DFT results

Al2 Ge3 Zr5 (#166) / PET-OMat-S (machine-learned potential) / minimum optical phonon frequency ω_min at the Γ point (imaginary modes negative): 52.51 cm^-1
Al1 Cu3 Ta1 (#63) / MACE-MPA-0 (machine-learned potential) (remark: doubtful: it relaxed to a cell whose proportions differ from the given one's by over 8%) / minimum optical phonon frequency ω_min at the Γ point (imaginary modes negative): 80.39 cm^-1
MgB2Te4 (I4/m) / PBEsol / minimum optical phonon frequency ω_min at the Γ point (imaginary modes negative): 66.63 cm^-1
Bi1 In2 S1 (#123) / PET-OMat-S (machine-learned potential) / minimum optical phonon frequency ω_min at the Γ point (imaginary modes negative): -86.91 cm^-1
C1 Ga1 Sc2 Y1 (#123) / HSE06 / minimum optical phonon frequency ω_min at the Γ point (imaginary modes negative): 91.15 cm^-1
C9H4IN3S2 (#14) / rVV10 (remark: doubtful: it relaxed to a cell whose proportions differ from the given one's by over 8%) / minimum optical phonon frequency ω_min at the Γ point (imaginary modes negative): 17.46 cm^-1
Ge4 Ir2 Pt1 (#166) / MACE-MPA-0 (machine-learned potential) / minimum optical phonon frequency ω_min at the Γ point (imaginary modes negative): 54.58 cm^-1
F6 Li1 Rb1 Si1 (#149) / PET-MAD-S 1.6 (machine-learned potential) / minimum optical phonon frequency ω_min at the Γ point (imaginary modes negative): 71.78 cm^-1
Cr1 Nb1 Zn4 (#216) / PET-OMat-S (machine-learned potential) / minimum optical phonon frequency ω_min at the Γ point (imaginary modes negative): 81.36 cm^-1
As1 Ca2 Pd3 (#166) / PET-OMat-S (machine-learned potential) / minimum optical phonon frequency ω_min at the Γ point (imaginary modes negative): 70.78 cm^-1
TiMo4In (F-43m) / PET-OMat-S (machine-learned potential) / minimum optical phonon frequency ω_min at the Γ point (imaginary modes negative): 126.9 cm^-1
Bi1 K1 Sr1 (#129) / PET-OMAD-S+D3(BJ) (machine-learned potential) / minimum optical phonon frequency ω_min at the Γ point (imaginary modes negative): 44.64 cm^-1
Ge1 Ir1 (#194) / HSE06 / minimum optical phonon frequency ω_min at the Γ point (imaginary modes negative): 81.42 cm^-1
C2 F2 O4 Xe1 (#12) / rVV10 / minimum optical phonon frequency ω_min at the Γ point (imaginary modes negative): 59.62 cm^-1
Ag1 Rh7 (#225) / PET-OMAD-S (machine-learned potential) / minimum optical phonon frequency ω_min at the Γ point (imaginary modes negative): 110.6 cm^-1
Pb5TaSb3O15 (P3m1) / MACE-MPA-0 (machine-learned potential) / minimum optical phonon frequency ω_min at the Γ point (imaginary modes negative): -91.83 cm^-1
In2 Mg2 Se3 Te2 (#164) / PET-OMat-S+D3(BJ) (machine-learned potential) / minimum optical phonon frequency ω_min at the Γ point (imaginary modes negative): 29.12 cm^-1
Hf1 Si2 Ta2 (#127) / MACE-MPA-0 (machine-learned potential) / minimum optical phonon frequency ω_min at the Γ point (imaginary modes negative): 86.19 cm^-1
Au1 Ba1 Ge2 Li1 (#119) / SevenNet-0 (machine-learned potential) / minimum optical phonon frequency ω_min at the Γ point (imaginary modes negative): 26.19 cm^-1
Cu3 V1 (#194) / PBEsol (remark: not the ground state) / minimum optical phonon frequency ω_min at the Γ point (imaginary modes negative): 97.82 cm^-1
Cd1 Pb3 Te4 (#166) / PET-OMAD-S (machine-learned potential) / minimum optical phonon frequency ω_min at the Γ point (imaginary modes negative): 38.22 cm^-1
C18H14O2Se2 (#2), P = 4 GPa / rVV10 / minimum optical phonon frequency ω_min at the Γ point (imaginary modes negative): 60.13 cm^-1
C2H12F6N6Ti (#12) / rVV10 / minimum optical phonon frequency ω_min at the Γ point (imaginary modes negative): 48.85 cm^-1
TaW2Mo8 (C2/m) / PBEsol / minimum optical phonon frequency ω_min at the Γ point (imaginary modes negative): 132.4 cm^-1
Al1 Ga1 In1 Sb3 (#156) / PBEsol / minimum optical phonon frequency ω_min at the Γ point (imaginary modes negative): 33.29 cm^-1
Hf1 N1 Zr2 (#71) / PET-OMat-S (machine-learned potential) / minimum optical phonon frequency ω_min at the Γ point (imaginary modes negative): 124.8 cm^-1
Cl1 H3 K2 Pd1 (#38) / PET-MAD-S 1.6 (machine-learned potential) / minimum optical phonon frequency ω_min at the Γ point (imaginary modes negative): 88.00 cm^-1
Ga2 S1 Se2 (#9) / r2SCAN / minimum optical phonon frequency ω_min at the Γ point (imaginary modes negative): 61.41 cm^-1
Mo1 N4 V2 Zr1 (#187) / HSE06 / minimum optical phonon frequency ω_min at the Γ point (imaginary modes negative): 132.7 cm^-1
Ag2 F5 O1 P1 (#44) / SevenNet-0+D3(BJ) (machine-learned potential) / minimum optical phonon frequency ω_min at the Γ point (imaginary modes negative): -48.79 cm^-1
Au1 Bi4 Pd3 Sr2 (#115) / PET-MAD-S 1.6 (machine-learned potential) / minimum optical phonon frequency ω_min at the Γ point (imaginary modes negative): -37.32 cm^-1
Ag1 Al4 Cu2 (#166) / PET-OMat-S (machine-learned potential) / minimum optical phonon frequency ω_min at the Γ point (imaginary modes negative): 81.28 cm^-1